{"formula": "Bi1 Mn1 Sb1 Te4", "case": "isolated sheet, +2.4% biaxial strain in its plane", "xc": "r2SCAN+rVV10", "directionally averaged hole effective mass (harmonic mean) [m0]": 0.302, "maximum local spin moment [μB]": 4.378}
{"formula": "hexagonal ordered Ta₀.₂Nb₀.₈P", "sg": "P6̄m2", "xc": "PET-OMat-S (machine-learned potential)", "enthalpy of formation [eV per atom]": -0.98}